## ordered ZnSe0.25S0.75 (space group P-43m), niobium replacing zinc (Nb_Zn), ordered phase of the alloy
DD-RSH-CAM results
ZPL (e⁻ capture at q = +2): 2.77 eV
dFC (electron capture, initial charge state +2): 0.38 eV
mean phonon energy ħω for electron capture at q = +2: 37 meV
lower bound to the Huang-Rhys S factor for electron capture at a centre in charge state +2: 10.4
classical electron capture barrier ΔEb (initial charge +2): 3.73 eV
PL peak position for radiative electron capture by the +2 charge state: 2.39 eV

## zinc-blende BP (space group F-43m), gold replacing boron (Au_B)
DD-RSH-CAM results
zero-phonon line for hole capture in charge state -1: 1.21 eV

## Si2CN4 (space group Aea2), beryllium replacing silicon (Be_Si)
r2SCAN with HSE06 band edges + a polaron self-interaction correction results
ZPL (e⁻ capture at q = -1): 3.23 eV
dFC (electron capture, initial charge state -1): 0.73 eV
mean phonon energy ħω for electron capture at q = -1: 113 meV
lower bound to the Huang-Rhys S factor for electron capture at a centre in charge state -1: 6.5
classical electron capture barrier ΔEb (initial charge -1): 2.13 eV
FWHM at 300 K of the luminescence from electron capture by a centre of charge -1: 0.69 eV

## YAG (Y3Al5O12), niobium replacing aluminum (Nb_Al), Wyckoff 16a site, 6-fold coordinated by O, mean neighbour distance 1.92 Å
DD-RSH-CAM results
zero-phonon line for hole capture in charge state +1: 4.75 eV
reorganisation energy λ for hole capture by a centre of charge +1: 1.24 eV
avg. phonon energy (h⁺ capture at q = +1): 88 meV
lower bound on the electron–phonon coupling strength (Huang–Rhys S) for hole capture at defect charge +1: 14.1
classical barrier ΔEb for non-radiative hole capture in the +1 charge state: 2.49 eV
vertical emission energy for radiative hole capture by the +1 state: 3.51 eV

## ordered AlSb0.125As0.875 (space group F-43m), ruthenium replacing aluminum (Ru_Al), ordered alloy, 16e, local environment 3As+1Sb, average bond 2.49 Å
DD-RSH-CAM results
ZPL (e⁻ capture at q = +1): 1.04 eV
dFC (electron capture, initial charge state +1): 0.22 eV
mean phonon energy ħω for electron capture at q = +1: 29 meV
lower bound to the Huang-Rhys S factor for electron capture at a centre in charge state +1: 7.7
classical electron capture barrier ΔEb (initial charge +1): 0.77 eV
PL peak position for radiative electron capture by the +1 charge state: 0.82 eV

## ferroelectric LiNbO3 (space group R3c), Mn on Nb's site
HSE06 results
remark: this method missed its lab check on levels
zero-phonon line for hole capture in charge state -2: 2.79 eV
reorganisation energy λ for hole capture by a centre of charge -2: 1.23 eV
avg. phonon energy (h⁺ capture at q = -2): 75 meV
lower bound on the electron–phonon coupling strength (Huang–Rhys S) for hole capture at defect charge -2: 16.4
classical barrier ΔEb for non-radiative hole capture in the -2 charge state: 0.49 eV
vertical emission energy for radiative hole capture by the -2 state: 1.56 eV

## ferroelectric LiTaO3 (space group R3c), interstitial Pt
r2SCAN with HSE06 band edges results
remark: a lower state may be missing
zero-phonon line for hole capture in charge state 0: 3.11 eV
reorganisation energy λ for hole capture by a centre of charge 0: 1.44 eV
300 K emission peak width (FWHM) for capture of a VBM hole by the 0 charge state: 0.71 eV

## MgZnO2 (space group Pmc21), Nb on Mg's site, an ordered alloy
r2SCAN with HSE06 band edges results
remark: an unsure finite-size correction
zero-phonon line for hole capture in charge state +2: 2.52 eV
reorganisation energy λ for hole capture by a centre of charge +2: 1.14 eV
avg. phonon energy (h⁺ capture at q = +2): 71 meV
lower bound on the electron–phonon coupling strength (Huang–Rhys S) for hole capture at defect charge +2: 16.1
classical barrier ΔEb for non-radiative hole capture in the +2 charge state: 0.42 eV
300 K emission peak width (FWHM) for capture of a VBM hole by the +2 charge state: 0.71 eV

## InAl7N8 (space group Cm), Pb on Al's site, an ordered alloy, on the 2a site with 4 N neighbours at a mean 1.91 Å
HSE06 results
remark: a charge may not be stable; this method missed its lab check on levels
zero-phonon line for hole capture in charge state 0: 3.02 eV
reorganisation energy λ for hole capture by a centre of charge 0: 0.78 eV
avg. phonon energy (h⁺ capture at q = 0): 72 meV
lower bound on the electron–phonon coupling strength (Huang–Rhys S) for hole capture at defect charge 0: 10.8
classical barrier ΔEb for non-radiative hole capture in the 0 charge state: 1.61 eV
vertical emission energy for radiative hole capture by the 0 state: 2.24 eV

## alpha-MoO3 (space group Pnma), interstitial Al
DD-RSH-CAM results
remark: a lower state may be missing; a less sure level; this method missed its lab check on levels
zero-phonon line for hole capture in charge state +2: 2.78 eV
reorganisation energy λ for hole capture by a centre of charge +2: 0.84 eV
avg. phonon energy (h⁺ capture at q = +2): 91 meV
lower bound on the electron–phonon coupling strength (Huang–Rhys S) for hole capture at defect charge +2: 9.2
classical barrier ΔEb for non-radiative hole capture in the +2 charge state: 1.13 eV
vertical emission energy for radiative hole capture by the +2 state: 1.94 eV

## GaAl3P4 (space group P-43m), F on P's site, an ordered alloy
r2SCAN with HSE06 band edges results
zero-phonon line for hole capture in charge state +1: 1.16 eV
reorganisation energy λ for hole capture by a centre of charge +1: 0.60 eV
avg. phonon energy (h⁺ capture at q = +1): 27 meV
lower bound on the electron–phonon coupling strength (Huang–Rhys S) for hole capture at defect charge +1: 22.3
classical barrier ΔEb for non-radiative hole capture in the +1 charge state: 0.14 eV
300 K emission peak width (FWHM) for capture of a VBM hole by the +1 charge state: 0.43 eV

## rhombohedral Bi2Se3, niobium replacing bismuth (Nb_Bi)
HSE06 results
remark: this method missed its lab check on levels
zero-phonon line for hole capture in charge state +1: 0.62 eV
reorganisation energy λ for hole capture by a centre of charge +1: 0.22 eV
avg. phonon energy (h⁺ capture at q = +1): 20 meV
lower bound on the electron–phonon coupling strength (Huang–Rhys S) for hole capture at defect charge +1: 10.8
classical barrier ΔEb for non-radiative hole capture in the +1 charge state: 0.19 eV
vertical emission energy for radiative hole capture by the +1 state: 0.40 eV